compound  system  method  remark  initial-state O 1s core-level binding energy shift relative to the O average in the defect-free film [eV]  initial-state ΔBE(O 1s) vs. the same atom without the defect [eV]
amorphous In-Ga-Zn oxide (In:Ga:Zn = 1:1:4)  O atom (bonded to 1 In, 1 Ga and 2 Zn; 2.66 Å from the defect) at interstitial H (charge -1; as H on metal; nearest metals Zn at 1.7 Å, In at 2.0 Å, Zn at 2.4 Å, Zn at 3.1 Å and Ga at 3.3 Å)  DFT (r2SCAN)  not checked against measurements; a learned potential made the glass; usually not the lowest form at this charge; without the cell's charged background, about 0.2 eV higher per unit of positive charge; with the core hole its sign may differ  -0.09  -0.25